DFT results

## fluorinated m-ZrO2(-111) with 18.0 F/nm², reaction ZrI2* + 2 F* → Zr vacancy + ZrF2I2(g) at a top Zr atom (originally bonded to 6 F; already out on the surface, 6.4 Å from its lattice site), surface: rebuilt, cell area: 1.33 nm²
RPBE//r2SCAN+rVV10 results
remark: not checked against measurements; a state may be metastable; the surface has many rebuilt forms, and lower ones may exist; the surface is metastable, as it has a lower form
energy to desorb the etch product: 0.63 eV